compound  symmetry  case  method  remark  result
hexagonal La2O3  -  vanadium replacing La, net spin 0 μB at charge +2 and 1 μB at charge +1  HSE06 hybrid DFT  -  transition level above valence band (+2/+1) 2.51 eV; transition level below conduction band (+2/+1) 2.72 eV
ordered Hf0.5Zr0.5O2  Pc  Sr–W defect pair (Sr_Hf–W_Hf), an ordered alloy, in its lowest form at each charge  HSE06 hybrid DFT  not checked against measurements  transition level above valence band (0/-1) 3.44 eV; pressure coefficient of the transition level's height above the valence band (0/-1) 3 meV/GPa; pressure coefficient of the transition level's depth below the conduction band (0/-1) 8 meV/GPa
tetragonal MgF2  -  Er replacing Mg  HSE06 hybrid DFT  a lower state may be missing; the host's gap may be too narrow; this method missed its lab check; 4f levels left out  transition level above valence band (+1/0) 8.84 eV; transition level below conduction band (+1/0) 0.63 eV
cubic CaF2  -  O–O defect pair (O_F–O_F), in its lowest form at each charge  HSE06 hybrid DFT  not checked against measurements  transition level above valence band (+1/0) 4.35 eV; pressure coefficient of the transition level's height above the valence band (+1/0) -26 meV/GPa; pressure coefficient of the transition level's depth below the conduction band (+1/0) 102 meV/GPa
rhombohedral LaAlO3  R-3c  N on O's site next to a vacancy of O, in its lowest form at each charge  HSE06 hybrid DFT  its two charges lie on unlike sites or axes; not checked against measurements  transition level above valence band (+1/0) 3.74 eV
diamond cubic Si  Fd-3m  In on Si's site next to interstitial C, net spin 1 μB at charge 0 and 0 μB at charge -1  DD-r²SCAN  -  transition level above valence band (0/-1) 0.66 eV; transition level below conduction band (0/-1) 0.49 eV
Pb2ZrTiO6  R3m  Au replacing Ti  G₀W₀@r²SCAN + r²SCAN relaxation energies  spin-orbit coupling matters here, and is left out; less sure for a partly filled d or f shell; a charge may not be stable; the host's gap is unsure; not converged with the cell's size; not checked against measurements  transition level above valence band (0/-1) 1.36 eV
β-Si3N4  -  C–C defect pair (C_Si–C_Si), net spin 1 μB at charge -1 and 0 μB at charge -2, in a metastable form at charge -1  HISS  one charge is never the lowest (negative U); this method missed its lab check  transition level above valence band (-1/-2) 1.95 eV; transition level below conduction band (-1/-2) 4.67 eV
diamond (C)  -  Mg-vacancy complex (Mg_C–V_C), net spin 3 μB at charge -1 and 2 μB at charge -2  HSE06 hybrid DFT  the spin is unsure  transition level above valence band (-1/-2) 3.08 eV; transition level below conduction band (-1/-2) 2.22 eV
alpha-quartz SiO2  -  C–H defect pair (C_Si–H_i), net spin 0 μB at charge +1 and 1 μB at charge 0, in a metastable form at charge +1  r2SCAN meta-GGA  it has rearranged away from the named sites; one charge is never the lowest (negative U); this method missed its lab check  transition level above valence band (+1/0) 4.01 eV; transition level below conduction band (+1/0) 2.60 eV
zircon-type HfSiO4  -  Al–Ti defect pair (Al_Si–Ti_Hf), in its lowest form at each charge  HSEsol  not checked against measurements  transition level above valence band (+1/0) 0.28 eV; pressure coefficient of the transition level's height above the valence band (+1/0) -2 meV/GPa; pressure coefficient of the transition level's depth below the conduction band (+1/0) 24 meV/GPa
monoclinic HfO2  P21/c  Si–H defect pair (Si_Hf–H_i), net spin 1 μB at charge 0 and 0 μB at charge -1  HISS  one charge is never the lowest (negative U); this method missed its lab check  transition level above valence band (0/-1) 2.92 eV; transition level below conduction band (0/-1) 3.66 eV
tetragonal PbTiO3  P4mm  vanadium replacing Ti  G₀W₀@r²SCAN + r²SCAN relaxation energies  less sure for a partly filled d or f shell; the host's gap is unsure; not converged with the cell's size; not checked against measurements  transition level above valence band (+1/0) 1.65 eV
luzonite Ga0.75Al0.25As  P-43m  Li replacing Ga, an ordered alloy  r²SCAN with HSE06 band edges  -  transition level above valence band (-1/-2) 0.36 eV; transition level below conduction band (-1/-2) 1.32 eV
C adatom on a freestanding 2H-MoS2 monolayer  -  -  rev-vdW-DF2  at one charge the adatom has sunk in, nearly as a split interstitial; the same atoms are lower as another defect; such values missed their lab check  transition level above valence band (+1/0) 0.68 eV; transition level below conduction band (+1/0) 1.05 eV; transition level relative to the vacuum level (+1/0) -5.48 eV
InP  -  Ru replacing In, in its lowest form at each charge  r2SCAN meta-GGA  -  transition level above valence band (+1/0) 0.74 eV; pressure coefficient of the transition level's height above the valence band (+1/0) -8 meV/GPa; pressure coefficient of the transition level's depth below the conduction band (+1/0) 93 meV/GPa